At the HSE06 on r²SCAN geometries level, an O atom (bonded to 2 In and 2 Ga; 3.16 Å from the defect) at an O vacancy holding one H (charge -1; as H on metal; the missing O was bonded to 1 In, 1 Ga and 2 Zn; nearest metals Zn at 1.6 Å, Zn at 1.9 Å, Ga at 2.2 Å, In at 2.6 Å and Ga at 3.0 Å) in melt-quenched amorphous InGaZnO4 (quench rate 3 K/ps) (remark: such values missed their lab check; a learned potential made the glass; metals trap two of the electrons, and in HSE06 such forms are almost never as stable as charge +1) shows a C_Q(¹⁷O) of -2.88 MHz.